Calculated properties

amorphous HfO2 surface with an OH density of 6.7 nm⁻², reaction O-H* + Hf(NMe2)4 → O-Hf(NMe2)3* + HNMe2 (Hf(NMe2)4 = tetrakis(dimethylamido)hafnium) at a full inhibitor layer of imidazole (bound by imidazole + OH* → C3H3N2* + H2O; 3.3 per nm²), less one molecule per cell,, surface cell area 1.19 nm², p = 10 Pa / transition-state theory on rev-vdW-DF2//r2SCAN+rVV10 (remark: not checked against measurements; from a constrained structure, not a true saddle; one patch of a glass that a learned potential made; with estimated vibrations) / log10(r_net / s⁻¹) per site at 150 °C, competing reactions neglected: 3.9 / log10(r_net / s⁻¹) per site at 250 °C, competing reactions neglected: 2.5 / log10(r_net / s⁻¹) per site at 350 °C, competing reactions neglected: 1.2